Computed values

Task: estimate the r2SCAN+rVV10 result for atomic Cl adsorbed on α-cristobalite SiO2(101) with 4.9 Cl per nm² (coverage of 0.61 nm⁻²).
Answer: shortest Cl(ads)–Cl(surf) bond 2.77 Å

Q: What does r2SCAN+rVV10 give for a single Mo adatom on Cu(100) with Ir in a quarter of its top layer (remark: this method missed its lab check on metal adatoms; the adatom is metastable, as it's lower once it enters or rearranges the surface; functionals disagree on its spin; the added element's arrangement is assumed)?
A: The adatom binding energy relative to the free atom (negative = bound) is -3.719 eV.

Task: estimate the HSE06//r2SCAN+rVV10 result for the reaction HF(g) → HF(surface, split or whole) on fluorinated wurtzite-phase ZnO(10-10) in a rearranged configuration with surface fluorine, at an adsorbed HF loading of 6.0/nm² (periodic surface cell, 1.34 nm² in area) (remark: not checked against measurements; a rebuilt layer, which a real surface needn't reach).
Answer: ΔEr averaged over coverage from 0 to this value -1.08 eV and coverage-averaged reaction energy, 4.5 nm⁻² → this coverage -1.56 eV

Task: estimate the RPBE//r2SCAN+rVV10 result for the reaction In(HCOO)* + 2 F* → In vacancy + InF2(HCOO)(g) at a top In atom (originally bonded to 3 O and 3 F) on fluorine-terminated bixbyite-type In2O3(111) with a F surface density of 3.4 nm⁻² (periodic surface cell, 1.78 nm² in area) (remark: not checked against measurements; a state may be metastable).
Answer: energy change on desorption of the etch product 2.97 eV

Task: estimate the transition-state theory on rev-vdW-DF2//r2SCAN+rVV10 result for the reaction [C2H3O2]* + MoO2Cl2 → Cl* + [C2H3O2]MoO2Cl at a full inhibitor layer of acetic acid (bound by AcOH + OH* → C2H3O2* + H2O; 3.4 per nm²), less one molecule per cell, on amorphous WO3 slab with a surface OH density of 4.1 per nm², modeling the native oxide on tungsten (supercell area 1.46 nm², p_gas = 10 Pa) (remark: not checked against measurements; from a constrained structure, not a true saddle; one patch of a glass that a learned potential made; with estimated vibrations).
Answer: base-10 logarithm of the unimolecular rate constant from the adsorbed state in s⁻¹ at 400 °C -2.4

Task: estimate the ωB97M-V//ωB97X-D3(BJ) result for Br atom loss from gas-phase HfClBr3⁻ to give HfClBr2⁻ (remark: not checked against measurements).
Answer: fragmentation energy at 0 K 4.40 eV

Q: What does HSE06 hybrid DFT give for the As_O defect in ferroelectric orthorhombic zirconium dioxide (lattice site of multiplicity 4 and Wyckoff letter a, bonded to 3 Zr and 1 O, bond lengths averaging 2.23 Å) (remark: a further charge may be stable; not checked against measurements)?
A: The max. stable charge state q is 5 e and the lowest stable charge state is -1 e.

Task: estimate the HSE06 on r2SCAN geometries result for an O atom (neighbours Zn at 1.91 Å (which has 4 O), Ga at 1.97 Å (5 O), In at 2.10 Å (5 O); 3.74 Å from the defect) at an O vacancy holding one H (charge -1; as H on metal; the missing O was bonded to 2 In and 2 Ga; nearest metals Ga at 2.1 Å, In at 2.4 Å, Ga at 2.4 Å, In at 2.8 Å and In at 3.2 Å) in amorphous InGaZnO4 (cooled at 270 K/ps) (remark: such values missed their lab check; a learned potential made the glass; it may ionize in a larger cell; metals trap two of the electrons, and in HSE06 such forms are almost never as stable as charge +1; includes a lasting rearrangement of the glass).
Answer: ¹⁷O quadrupolar coupling constant C_Q 3.97 MHz and asymmetry parameter of the nuclear quadrupole interaction 0.10

Task: estimate the LAK ΔSCF on r2SCAN geometries result for a Ga atom (with a share of the trapped electrons; neighbours O at 1.85, 1.85 and 1.97 Å; nearest metal In at 2.77 Å; 5.24 Å from the defect) at interstitial H (charge -1; as a hydroxyl; nearest metals Ga at 2.4 Å, Zn at 2.6 Å, Ga at 2.6 Å, Ga at 2.6 Å and In at 2.9 Å) in In-Ga-Zn oxide (amorphous, 2:1:1 metal atomic ratio) (remark: not checked against measurements; a learned potential made the glass; the structure isn't a minimum in HSE06; metals trap two of the electrons, and in HSE06 such forms are almost never as stable as charge +1; includes a lasting rearrangement of the glass; without the cell's charged background, about 0.2 eV higher per unit of positive charge).
Answer: Ga 2p XPS binding energy shift vs. the mean over Ga atoms in the defect-free film -0.18 eV

Q: What does DFT-LDA give for tetragonal (P42/nmc) ZrO2 with Sr on 3.12% of the cation sites and compensating vacancies on 1.56% of the O sites (clamped to the polar phase's (001) plane at -1% biaxial strain, in its own lowest orientation, one quasi-random Zr31SrO63 cell) (remark: the same calculation in r2SCAN+rVV10 missed its lab check)?
A: The energy above the polar Pca2_1 film is 4.0 meV per formula unit.

Q: What does r2SCAN+rVV10 give for the etch step (*Ge)2SiF2 → the surface without it + SiF2(g) (SiF2 leaving; once the site has reacted with 1 F2; Ge in place of two of the site's Si neighbours) on F-terminated Si(100)-(2×1), one F per dimer atom (periodic surface cell, 1.18 nm² in area) (remark: this method missed its lab check on barriers; a higher saddle may lie on the way; the saddle covers only part of the step)?
A: The energy barrier is 2.65 eV, the reverse activation energy from the adsorbed products is 0.21 eV and the overall barrier including desorption (largest rise from any state to a later one) is 2.97 eV.

Task: estimate the a collision-limit estimate on r2SCAN-D4//PBE0-D3(BJ) with Lindemann falloff result for the gas-phase reaction Mo((CH3)3CN)2(N(CH3)2)2 → Mo(CH3C(CH3)N)((CH3)3CN)(N(CH3)2)2 + CH3 (remark: not checked against measurements).
Answer: log k upper limit (base 10, k in s⁻¹) at 300 °C and 100 Pa N2 -1.7

Q: What does r2SCAN meta-GGA give for interstitial H at the metastable form of the coincidence interface of Al3Sc(111) with N-terminated wurtzite AlN(000-1) (area per solute 1.16 nm², supercell with 4:13 surface cells, rotation angle 13.9°, in-plane strains in AlN of 3.2% and 3.2%) (remark: this method missed its lab check; an idealized interface, with no sites tried inside the AlN; the clean interface may be only metastable; the conductor would break within itself first; the fracture surfaces are metastable)?
A: The Δ(2γ_int) per solute atom in the Rice-Wang model, solute on the Al3Sc fracture surface (negative = embrittling) is -0.55 eV and the change in ideal work of separation per unit area on solute segregation, solute remaining on the Al3Sc surface is -0.08 J m-2.

Task: estimate the rev-vdW-DF2 result for CH3CH2CH on Ni(111).
Answer: minimum bond length from adsorbed-species carbon to surface nickel 1.91 Å, minimum bond length from adsorbed-species hydrogen to surface nickel 1.65 Å, longest carbon-hydrogen bond length in the adsorbate 1.20 Å and d_max(C-C) within the adsorbate 1.53 Å

Q: What does ωB97M-V//ωB97X-D3(BJ) give for Br loss from SiH2ClBr⁺ to give SiH2Cl⁺ in the gas phase (remark: not checked against measurements)?
A: The fragmentation energy at 0 K is 1.06 eV.

Q: What does transition-state theory on r2SCAN+rVV10 give for the reaction O-H* + RuO4 → O-RuO3(OH)* on Cu2O(100) surface bearing 5.6 bridging OH groups per nm², representing the native oxide of copper (supercell area 1.43 nm², p_gas = 10 Pa) (remark: this method missed its lab check on sticking probabilities; a lower path may exist; a structure isn't fully relaxed; the path was followed in a higher electronic state)?
A: The log10 of the rate constant of the reverse reaction in s⁻¹ at 250 °C is 7.1.

Task: estimate the ωB97M-V//ωB97X-D3(BJ) result for the gas-phase dissociative electron attachment e⁻ + GeH3(NHtBu) → GeH2(NHtBu)⁻ + H (remark: not checked against measurements).
Answer: 0 K thermochemical threshold energy 1.85 eV

Task: estimate the r2SCAN+rVV10 result for Co ad-cluster of 5 atoms on Ti(0001) (most favorable adsorption geometry found, cluster unreacted with the surface) (remark: this method missed its lab check; a larger cell may hold a lower, longer shape; the slab's magnetism may be an artefact; its magnetic state differs between methods; the reference is hcp Co, though this method puts fcc lower).
Answer: formation energy per metal atom (reference: bulk metal) 0.42 eV

Q: What does r2SCAN meta-GGA give for the F_i defect in gallium nitride (GaN) (charge -1, C3v symmetry, local vibrational mode: the 3rd highest of 4 found about its light atoms, 2-fold degenerate, in a phonon gap) (remark: further local modes may be missing)?
A: The fractional contribution to the mode's kinetic energy from the smaller contributor of 2 nitrogen atoms 2.43 Å from the defect's fluorine is 0.02.

Q: What does HSE06 hybrid DFT give for the W-on-Se substitutional defect in suspended monolayer 2H-WSe2 subjected to 2% equibiaxial tension?
A: The stable defect charge q (EF = midgap) is 0.00 e, the upper limit of the stable charge-state range is 1 e and the most negative stable charge state is -1 e.

Q: What does ωB97M-V with measured sublimation enthalpies and rev-vdW-DF2's formation energy of the solid give for the reaction 2 Ru(C6H6)(chd)(g) + 3 SiH4(g) → Ru2Si3(s) + 2 C6H6(g) + 6 C2H2(g) + 8 H2(g) (chd: 1,3-cyclohexadiene) (remark: this method missed its lab check)?
A: The enthalpy change of the reaction at 298 K is 6.69 eV.

Task: estimate the PBEsol ΔSCF on r2SCAN+rVV10 geometries result for a surface O atom (bonded to 4 Mg, and to B of the adsorbate; 0.5 Å above the adsorbate-free surface's top heavy atom) beside intact adsorbed BCl3 on clean MgO(100) (surface coverage 0.71 nm⁻²) (remark: its lab check passed, but had no case like this; a bond of the surface opens).
Answer: O 1s core-electron binding energy (CEBE) from the adsorbate-free substrate's vacuum level on a scale anchored to one measured line 535.95 eV and O 1s BE shift from the substrate signal 1.91 eV

Q: What does DFT (PBEsol) give for fluorine atoms randomly occupying iridium lattice sites in IrAl (space group Pm-3m) (6% of Ir sites, equivalent to 2.8 per 100 total lattice sites) (remark: many defects may have changed form on relaxing)?
A: The D_calc is 13.0 g cm⁻³ and the relative volume difference from the pristine crystal with the same number of sites (uncertain by 0.5 percentage points or more) is -0.1 %.

Q: What does HSE06-D3(BJ)//r2SCAN+rVV10 give for the reaction GeH4(g) → GeH3* + H* (dissociative adsorption; GeH3 goes to the Ge rest atom and H to the Ge adatom) at an adatom and the nearest rest atom (bare Ge and bare Ge) on bare Ge(111)-(2×2) surface with adatoms (slab model with a 1.66 nm² lateral cell) (remark: r2SCAN+rVV10 missed its lab check on barriers)?
A: The energy barrier measured from the adsorbed state is 0.84 eV, the ΔETS with reactants at infinite separation as reference is 0.45 eV, the activation energy for the back reaction is 1.69 eV and the maximum uphill energy along the reaction pathway, from any state to any later one is 0.84 eV.

Task: estimate the PBEsol ΔSCF on HSE06 geometries result for a Ga atom (bonded to 3 N at 1.87 to 1.89 Å; 2.7 Å from the defect's centre; 1.1 Å into the GaN from the interface at the Ga face (0001) of GaN) at an N vacancy (charge +1; 1.5 Å into the amorphous Si3N4 from the interface at the Ga face (0001) of GaN) in a stack of GaN/Si3N4 heterostructure formed on the polar surfaces of GaN (remark: atoms' shifts narrowly missed their lab check; one small model of the interface; a bond of the stack has broken).
Answer: Ga 2p CLS vs. the same atom with the defect absent 0.68 eV, initial-state component of the Ga 2p CLS vs. the same atom in the defect-free cell 0.87 eV and Ga 2p ΔBE, final-state part (with defect minus without, same atom) -0.19 eV

Q: What does r2SCAN+rVV10 give for t-Hf0.5Zr0.5O2 (P42/nmc) with 9.38% N on the anion sites and 4.69% compensating O vacancies (per O site) (σ = 0, single SQS configuration, Hf16Zr16O55N6)?
A: The V per cation is 33.05 Å³.

Q: What does PBEsol ΔSCF on r2SCAN+rVV10 geometries give for a C atom (bonded to 3 H and Pt; 5.5 Å above the adsorbate-free surface's top heavy atom; one of 2 alike) of intact adsorbed Pt(MeCp)Me3 on bare CoSi2(111), ending in a Si-Co-Si trilayer (coverage 0.91 per nm²) (remark: its lab check passed, but had no case like this; a charge-transfer final state, so the main line may lie higher)?
A: The C 1s core-level binding energy relative to EF (calibrated against one experimental peak) is 284.32 eV.

Q: What does PBE0-D3(BJ)//ωB97X-D3(BJ) give for the vapor-phase ligand metathesis of InF3 with Al(CH3)3 giving In(CH3)F2 and Al(CH3)2F (remark: not checked against measurements)?
A: The 298 K reaction enthalpy is -167.0 kJ/mol.

Q: What does r2SCAN+rVV10 give for an unsupported (001) nanosheet comprising 3 cationic layers of orthorhombic Pca21-Hf0.5Zr0.5O2 (Ps along c, interleaved Hf and Zr atomic layers, each surface carrying 2 H2O and the positive one donating 1 H⁺ to the negative one, counts per 26 Å² cell) (remark: not checked against measurements)?
A: The average bond length of H2O coordinated to 1 cation on the negatively polarized surface is 2.25 Å and the average Bader charge of H2O coordinated to 1 cation on the negatively polarized surface is -0.02 e.

Task: estimate the transition-state theory on rev-vdW-DF2//r2SCAN+rVV10 (no better than guessing on published processes) result for the initial uptake of tetrakis(dimethylamido)molybdenum with no inhibitor on pristine Cu(111) compared to a-SiO2 with a surface OH density of 4.1 per nm² (precursor partial pressure 10 Pa) (remark: this method missed its lab check on sticking probabilities; first steps on ideal surfaces, not a film's selectivity; one patch of a glass that a learned potential made; the slab has a lower form; this approach missed its lab check on selectivity; uptake on Cu(111) may be too high; uptake on SiO2 may be too high).
Answer: base-10 logarithm of the uptake rate on Cu(111) relative to SiO2 at 150 °C -1.6, base-10 logarithm of the uptake rate on Cu(111) relative to SiO2 at 250 °C -2.8 and base-10 logarithm of the uptake rate on Cu(111) relative to SiO2 at 350 °C -3.6

Task: estimate the a collision-limit estimate on PBE0-D3(BJ) result for the gas-phase reaction In(CF3)Cl2 → In(CF3)Cl + Cl (remark: not checked against measurements).
Answer: log10 of an upper bound on the high-pressure rate constant in s⁻¹ at 200 °C -23.0, log10 of an upper bound on the high-pressure rate constant in s⁻¹ at 300 °C -16.0 and log10 of an upper bound on the high-pressure rate constant in s⁻¹ at 400 °C -11.2

Q: What does transition-state theory on HSE06-D3(BJ)//r2SCAN+rVV10 give for the reaction HfCl4 → HfCl3* + Cl* at a full inhibitor layer of (dimethylamino)trimethylsilane (bound by SiMe3(NMe2) + H* → SiC3H9* + C2H7N; 2.5 per nm²), less one molecule per cell, on a-HfO2 (6.7 OH/nm²) (supercell area 1.19 nm², p_gas = 10 Pa) (remark: not checked against measurements; an unconfirmed saddle; one patch of a glass that a learned potential made; with estimated vibrations)?
A: The Ea(from adsorbed state, 250 °C) in the Arrhenius rate law is 1.07 eV, the base-10 logarithm of the unimolecular rate constant from the adsorbed state in s⁻¹ at 250 °C is 2.4 and the log10 of the site-normalized forward reaction rate in s⁻¹ at 250 °C, treating the reaction as irreversible is 2.4.